Simulation summary

Crystal & Symmetry & System & Functional & Remark & γ_surf [J m-2] \\
\hline
Ag2HgGeSe2S2 & C2 & (20-1) surface & r2SCAN+rVV10 & perhaps lowered by a distortion & 0.5 \\
rubidium trifluoromethoxide(1 0 2) & P2_1/c & - & r2SCAN+rVV10 & - & 0.2 \\
Hg2Cd2ZnSe5(4 2 -3) & C2 & - & r2SCAN+rVV10 & - & 0.4 \\
marcasite-type ruthenium ditelluride(0 0 1) & Pnnm & - & DFT (r2SCAN) & - & 1.1 \\
lithium orthoantimonate(1 0 -1) & P2/c & - & r2SCAN+rVV10 & - & 1.1 \\
Bi2MgMnO6(1 1 -1) & P2_1/c & - & DFT (r2SCAN) & - & 0.9 \\
Cs2(O2)Br(1 1 2) & C2/m & - & r2SCAN+rVV10 & - & 0.2 \\
Sr3Bi2O(1 1 0) & Cmcm & - & r2SCAN+rVV10 & - & 0.7 \\
NiGaCrO4 & P4122 & (110) surface & r2SCAN+U & - & 1.8 \\
Ho6BeS5(1 0 -1) & C2/m & - & DFT (r2SCAN) & - & 0.8 \\
CaAu8Bi3 & R3m & (01-12) surface & r2SCAN+rVV10 & - & 1.0 \\
La4Zn3Bi8(1 0 3) & I-42m & - & DFT (r2SCAN) & - & 0.6 \\
CsAs3O8(0001) & P-3 & - & DFT (r2SCAN) & may be polar & 1.2 \\
CuGaTeS(1 1 0) & Cc & - & r2SCAN+rVV10 & - & 0.6 \\
ScMn4Ga4Al4(1 1 1) & I4/mmm & - & DFT (r2SCAN) & - & 1.5 \\
antiperovskite Mn3NiN & Pm-3m & (310) surface & DFT (r2SCAN) & - & 1.6 \\
NaZn2GaTe4 & I-42m & (001) surface & DFT (r2SCAN) & - & 0.3 \\
Al2CTe & I-42d & (103) surface & r2SCAN+rVV10 & - & 1.3 \\
MnAu4 & I4/m & (231) surface & DFT (r2SCAN) & - & 1.1 \\
Ba3(BO3)As(10-13) & P6_3/mmc & - & r2SCAN+rVV10 & may be polar & 0.8 \\
Sr2(CN2)F2(0001) & P-3m1 & - & DFT (r2SCAN) & - & 0.4 \\
Y3AuO(1 2 1) & Pnma & - & r2SCAN+rVV10 & - & 1.5 \\
BaRh2Ga2(1 0 1) & Fddd & - & DFT (r2SCAN) & - & 1.0 \\
MgCdSe2(1 1 0) & Pna2_1 & - & r2SCAN+rVV10 & - & 0.5 \\
MgZn4O5(10-10) & P3m1 & - & DFT (r2SCAN) & - & 1.2 \\
Rb2Cd3SnP4(1 0 0) & Cm & - & DFT (r2SCAN) & - & 0.4 \\
CaH4P2O8 & P-1 & (01-1) surface & r2SCAN+rVV10 & - & 0.5 \\
Zr2CuSi4(1 7 0) & Cmcm & - & r2SCAN+rVV10 & - & 1.9 \\
MoCo3(20-21) & P-6m2 & - & DFT (r2SCAN) & - & 2.1 \\
BaFe2Al9 & P6/mmm & (21-30) surface & DFT (r2SCAN) & - & 1.4 \\
LiTiIrAl(1 0 0) & F-43m & - & DFT (r2SCAN) & - & 1.9 \\
HfSn2O4(1 1 0) & P4_2/mbc & - & r2SCAN+rVV10 & - & 0.5 \\